At the DFT-LDA level, ordered GaP0.2As0.2Sb0.6 (space group R3m) shows a computed bandgap of 0.00 eV. At the LDA (VWN) level, PtTa7 (space group I4/mmm) (uniaxially strained by -1.5% along [100]) shows a computed bandgap of 0.00 eV.